Computed values

Compound; Symmetry; Theory; V/N [Å³ per atom]
W4Mn5Cr3Ge2Si2; Fmm2; DFT-PBEsol; 12.4
CsK2CdF5; Immm; DFT (r2SCAN); 19.4
MgCr5Te3Se5; Cm; SevenNet-0 (machine-learned potential); 22.6
Ba2Pt4Cu5Au; Cmmm; DFT (r2SCAN); 18.4